Calculated properties

When a surface Ru atom (bonded to 9 Ru, and to C of the adsorbate; 1.2 Å below the adsorbate-free surface's top heavy atom) beside the adsorbed product of the step Pt(MeCp)Me3 → Pt(MeCp)Me2* + Me* on Ru(0001)-p(2×2)-O (θ = 1/4, hcp sites) (at a coverage of 0.99/nm²) is calculated with r2SCAN+rVV10 (remark: the product may have lower forms), the length of the shortest ruthenium–ruthenium bond is 2.59 Å, the max. Ru-Ru bond distance is 2.71 Å and the r(Ru_surf–C_ads) is 2.13 Å.